Compound; Symmetry; System; Functional; Remark; Result
wurtzite-type GaN with magnesium substituted on 16.7% and silicon on 16.7% of the cation sites; -; stress-free, one quasi-random Ga32Mg8Si8N48 cell; r²SCAN+rVV10; not checked against measurements; "static dielectric constant in the c-plane, strain-clamped 9.47; static k value along c at fixed strain 10.46"
hydrogen-free a-SiOC containing 9 at.% carbon (Si42C10O64 cell); -; reaction Si-C + NH3 → Si-NH2 + H-C of one molecule with one Si-C bond, at one 1.89 Å bond picked as typical, with the attacked Si bonded to 3 O and 1 C, and the leaving C to 4 Si at angles of 107°, 114° and 117° to the bond; r²SCAN on r²SCAN+rVV10 geometries; "not checked against measurements; the glass is a bond-switching model; other bonds change too"; E(pre-reaction complex) − E(empty glass) − E(free molecule) 0.27 eV
amorphous TiO2 film surface with an areal OH density of 4.1/nm²; -; reaction Hf(OtBu)4 → Hf(OtBu)3* + OtBu* (Hf(OtBu)4 = tetrakis(tert-butoxo)hafnium), 1.46 nm² cell; r²SCAN+rVV10; "not checked against measurements; one patch of a glass that a learned potential made; the product is barely a minimum"; E(adsorbed products) − E(separated reactants) -2.03 eV
orthorhombic Pd2PbBi; Cmc2_1; r2SCAN structure, axes b < a < c; HSE; -; average Fermi velocity 7.20 ×10⁵ m/s
an O vacancy with added SH near the interface of amorphous HfO2 on amorphous In2O3; -; 0.6 Å into the amorphous In2O3 from interface 1; HSE; "one site in one model; a metastable level; the glass itself may hold the carrier; the passivant doesn't stay bonded at the defect; this method missed its lab check"; thermodynamic transition level ε(+2/+1) relative to the valence band maximum of amorphous In2O3 0.69 eV
ionization of [Ga(OH)(H2O)5]²⁺ in water to H⁺ and the conjugate base [Ga(OH)2(H2O)4]⁺; -; -; r²SCAN-D4/SMD//B3LYP-D4 with no outer waters and a literature proton hydration energy; "the same calculation in ωB97M-V/SMD missed its lab check; the method's mean absolute error on like measurements is 4.0 log units"; acid dissociation exponent at 25 °C 0.0
monolayer of MoS2, then modified (added O: 0.7 per nm²); -; recoil ejection of SO from the surface, kick along the outward normal to the group SO as a whole, which has 3 S-Mo bonds to the surface and whose S lies 1.47 Å below the highest atom, 1.40 nm² cell at 0 K; r²SCAN+rVV10 on r²SCAN geometries; not checked against measurements; frozen-fragment dissociation energy for loss of neutral SO 3.91 eV
(0001) face of ruthenium with 25% of its hcp hollows filled by oxygen in a 2×2 superstructure; -; "surface Ru atom (bonded to O and 9 Ru, and to 2 C and Ru of the adsorbate; 1.0 Å below the adsorbate-free surface's top heavy atom; one of 3 alike) beside intact adsorbed tricarbonyl(2,3-dimethylbutadiene)ruthenium, coverage 0.99 per nm²"; r²SCAN ΔSCF on r²SCAN+rVV10 geometries; "its lab check passed, but had no case like this; at best metastable, as a reacted form is lower"; "Ru 3d5/2 binding energy (referenced to the Fermi level, calibrated to one measured line) 280.19 eV; ΔBE(Ru 3d5/2) vs. the substrate peak 0.20 eV; initial-state contribution to the Ru 3d5/2 core-level shift relative to the substrate peak 0.22 eV; final-state contribution to the Ru 3d5/2 core-level shift relative to the substrate peak -0.02 eV"
am-HfO2 with a surface OH concentration of 6.7 per nm²; -; C atom (bonded to H, O and 2 C) of intact adsorbed iPrOH, coverage 0.84 per nm²; HSE06 ΔSCF on r²SCAN+rVV10 geometries; "not checked against measurements; one small patch, and a learned potential made the glass"; core-level C 1s binding-energy shift (relative to C bonded to H, O and 2 C in gaseous iPrOH) -0.85 eV
diamond cubic Si; Fd-3m; C on Si's site next to Sn on Si's site, charge 0, atom: Si with 1 C at 1.98 Å and 3 Si at 2.38 to 2.41 Å, 2.0 Å from the defect; PBEsol ΔSCF on r²SCAN geometries; "such values missed their lab check; one k-point can split like atoms by about 0.3 eV; the frozen core may make Si's shifts 10 to 20% too large"; binding-energy shift of the Si 2p photoemission peak from its position in the defect-free material 0.55 eV
gaseous Zn(acac)2(C2H4); -; acac: acetylacetonato; PBE0-D3(BJ); -; "central-atom-to-ligand Zn-O distance 1.935 Å; central-atom-to-ligand Zn-C distance 3.638 Å; IAO net atomic charge on the central zinc atom 1.53 e; Q_Bader of the central Zn 1.39 e"
cubic ZrNi4Zn; F-43m; r2SCAN structure; LAK + Boltzmann transport with a constant mean free path; not checked against measurements; "orbital MR (B ⊥ I, Bλ = 100 T nm, three-axis average) 2.1 %; orbital MR (B ⊥ I, Bλ = 1000 T nm, three-axis average) 70 %; orbital magnetoresistance with field parallel to current (average of three axes, B times mean free path = 100 T nm) 1.0 %; orbital magnetoresistance with field parallel to current (average of three axes, B times mean free path = 1000 T nm) 21 %"